Computed values

* Nb₆IrPt (Pm3̄): DFT-HSE06 formation energy -0.53 eV/atom
* Ti2CP (P63/mmc): DFT-r2SCAN formation energy -1.16 eV/atom
* CuScW₂O₈ (C2/c): DFT-r2SCAN formation energy -2.43 eV/atom
* Y3Sb2Se (P-3m1): WC formation energy -1.48 eV/atom
* AgZr2Sn (I4/mmm): r2SCAN-L formation energy -0.28 eV/atom
* MgY₂HfO₆ (R3̄): LAK (remark: doubtful: it includes the strain energy of another functional's geometry) formation energy -3.66 eV/atom
* Cd₄SnSe₅ (I4/mmm): DFT-PBEsol formation energy -0.47 eV/atom
* AgBrCl (P21/m): vdW-DF-cx formation energy -0.45 eV/atom
* MoSiGe (P3₂12): AM05 formation energy -0.40 eV/atom
* ordered KAuSe₀.₅S₁.₅ (Amm2): DFT-PBEsol formation energy -0.60 eV/atom
* BaCa₃SbTe₂Cl (Immm): DFT-r2SCAN formation energy -1.85 eV/atom
* V5S4 (I4/m): DFT (LDA) (remark: doubtful: it includes the strain energy of another functional's geometry) formation energy -1.18 eV/atom
* BaSrAg4Ge2Si2 (Amm2): MS1 (remark: doubtful: it includes the strain energy of another functional's geometry) formation energy -0.30 eV/atom
* WSn₂S₅Te (P3m1): HSE06+D3(BJ) formation energy -0.37 eV/atom
* ordered YInSe₂.₅S₀.₅ (Cm): vdW-DF3-opt2 formation energy -1.21 eV/atom
* Sn₂CN₄ (Aea2): PET-OMAD-S (machine-learned potential) formation energy 0.25 eV/atom
* Cd₂Mg₃ZnSe₆ (P1): DFT-PBEsol formation energy -0.90 eV/atom
* ZrWS₃Te (P3m1): optB88-vdW formation energy -0.95 eV/atom
* ordered Cd₀.₈Zn₀.₂S₀.₈Se₀.₂ (R3m): DFT-PBEsol formation energy -0.65 eV/atom
* V3GaC2 (P63/mmc): SOGGA11 formation energy -0.70 eV/atom
* ordered Cs₀.₅Rb₀.₅InO (Cm): DFT-HSE06 formation energy -1.04 eV/atom
* PbMgS₂ (R3̄m): DFT-PBEsol formation energy -0.97 eV/atom
* WPtMo₂S₈ (P6̄m2): HSE06+D3(BJ) formation energy -0.71 eV/atom
* ordered Ba₀.₅Sr₀.₅GaSi (P4mm): DFT-PBEsol formation energy -0.33 eV/atom